DFT results

crystal; symmetry; system; method; remark; result
vitreous GeSe; -; one H2 molecule, at one cell's bottleneck, centred 2.11 Å from the nearest atom of the undisturbed glass, closest contact H to Se 2.54 Å; transition-state theory on r²SCAN+rVV10; "not checked against measurements; a learned potential made the glass; uncertain by an order of magnitude or more; a real film may be far more permeable"; "log10 of the permeability in mol/(m s Pa) (that cell's, dilute gas, 25 °C) -25.7; log10 of the permeability in mol/(m s Pa) (that cell's, dilute gas, 200 °C) -21.1; log10 of the permeability in mol/(m s Pa) (that cell's, dilute gas, 400 °C) -18.7"
β-trisilicon tetranitride; -; (Hf_{Si} + C_{Si}) complex, charge -3, spin 1/2, about C1 symmetry, nucleus: N with 3 Si at 1.69 to 1.81 Å, 2.67 Å from the atom with the most spin; r²SCAN on HSE06 geometries; in a test radical the isotropic part was over 25% off the all-electron value; "isotropic ¹⁴N hyperfine coupling a 14.0 MHz; axial ¹⁴N hyperfine coupling b (A∥ = a + 2b) 1.42 MHz"
ZrSiO4 (zirconium(IV) silicate); I41/amd; Mn_{i}; DD-RSH-CAM; "a lower state may be missing; a charge may not be stable; the carriers may be the host's own; this method missed its lab check"; lowest stable charge -1 e
m-zirconium(IV) oxide; -; (Si_{Zr} + F_{O}) complex, charge +1, at a 3-fold site of O, C1 symmetry, atom: the defect's Si, with 5 O as neighbours; RPBE at r²SCAN's lattice; -; single-atom (Einstein) wavenumber (stiffest axis, with all other atoms held) 513 cm-1
bare TiN(100) surface; -; "C atom (bonded to 2 H, O and C; one of 4 alike) of intact adsorbed Si(OEt)4, coverage 0.86 per nm²"; r²SCAN ΔSCF on r²SCAN+rVV10 geometries; "not checked against measurements; the hole is probably overscreened in this small cell"; "core-level C 1s binding-energy shift (relative to C bonded to 2 H, O and C in gaseous Si(OEt)4, after adding the adsorbate-free surface's work function) -1.73 eV; final-state (screening) part of the C 1s shift (relative to C bonded to 2 H, O and C in gaseous Si(OEt)4, after adding the adsorbate-free surface's work function) -2.01 eV"
c-boron nitride; -; substitutional vanadium impurity at the boron site, charge -1, spin 3/2, about C3v symmetry, nucleus: N with 4 B at 1.56 to 1.59 Å, 3.01 Å from the atom with the most spin, mean of 3 alike; HSE06; -; "principal ¹⁴N hyperfine value (smallest in size) 2.29 MHz; principal ¹⁴N hyperfine value (middle in size) 2.35 MHz; principal ¹⁴N hyperfine value (largest in size) 2.90 MHz; core-polarization part of the isotropic ¹⁴N hyperfine coupling 0.06 MHz"
isolated slab with 10 metal-atom layers built from bulk ferroelectric Pca21 Hf0.5Zr0.5O2 in the (111) orientation; -; polar axis c, Hf and Zr in alternate planes, bare; r²SCAN on r²SCAN+rVV10 geometries; not checked against measurements; "energy of the crystal that it was cut from relative to the bulk monoclinic (P21/c) phase 54.6 meV per cation; vacuum level at the polarization's positive face minus that at its negative face -3.96 eV"
rutile TiO2 with 4 Zn for Ti and 8 Sb for Ti in 12 formula units; -; lowest arrangement found, stress-free, space group P42/mnm, the ideal rutile cell's axes a ≤ b, single domain at 0 K and fixed strain; r²SCAN+rVV10 with PBEsol's Born charges and ε∞; "this method missed its lab check; undoped rutile TiO2 comes out much too soft"; "mean static permittivity 12.2; static permittivity along a 13.1; static permittivity along b 13.1; static permittivity along c 10.4"
CdS (cadmium monosulfide); F-43m; in tension along [111], other stresses relaxed; r2SCAN; -; "true tensile stress (at 1% tensile strain) 0.70 GPa; true tensile stress (at 2.5% tensile strain) 1.77 GPa; true tensile stress (at 5% tensile strain) 3.63 GPa; true tensile stress (at 7.5% tensile strain) 5.55 GPa; true tensile stress (at 10% tensile strain) 7.43 GPa; true tensile stress (at 12.5% tensile strain) 9.14 GPa"
a-InZnO (In:Zn = 1:2); -; "O atom (bonded to 1 In and 3 Zn; 3.42 Å from the defect) at an O vacancy (charge +2; the missing O was bonded to 2 In and 2 Zn; nearest metals Zn at 2.1 Å, Zn at 2.3 Å, In at 2.4 Å, In at 2.4 Å and Zn at 2.8 Å)"; r2SCAN; "such values missed their lab check; a learned potential made the glass; includes a lasting rearrangement of the glass"; "quadrupole coupling C_Q of ¹⁷O -1.85 MHz; field-gradient asymmetry η 0.85"
reaction MoHCp(CO)3* + O* → MoH(CO)3* + cyclo[CH(O)CHCHCHCH]* on Mo(110) precovered with 11.4 O per nm²; -; 1.75 nm² cell; optB88-vdW//rev-vdW-DF2; "the same calculation in rev-vdW-DF2 missed its lab check on clean surfaces' barriers; a bond is so stretched that an adsorbate may be little more than its pieces; it may split as it lands; the layer rearranges into a lower form than its reference; the layer has a lower arrangement that the search missed; the barrier may be far too high, as the path may not begin at the reactant's lowest pose; only an estimate, as no saddle converged"; activation barrier from the separately adsorbed reactants 3.41 eV
diamond cubic elemental silicon; Fd-3m; (Zn_{Si} + As_{Si}) complex, net spin 1 μB at charge 0 and 0 μB at charge -1; r2SCAN; "less sure for a partly filled level; depends on the cell's size; this method missed its lab check"; "transition level above valence band (0/-1) 0.18 eV; transition level below conduction band (0/-1) 0.59 eV"